[MS0] IrInO4 (iridium indium oxide) in P21/c, no. 14, neutral indium antisite on the iridium site, supercell of 24 atoms: D(E) averaged from about 0.4 eV below to about 0.4 eV above EF = 0.492 states/eV per atom
[DFT-LDA] TiCoPtCu in Pmmm: D(E) averaged from about 0.4 eV below to about 0.4 eV above EF = 0.419 states/eV per atom
[rVV10] A15 Nb3Sn in Pm-3n, no. 223, hafnium on the niobium site, 1-in-24 replacement: D(E) averaged from about 0.4 eV below to about 0.4 eV above EF = 1.167 states/eV per atom
[DFT (PBEsol)] HfZrCSb in P-3m1: D(E) averaged from about 0.4 eV below to about 0.4 eV above EF = 0.453 states/eV per atom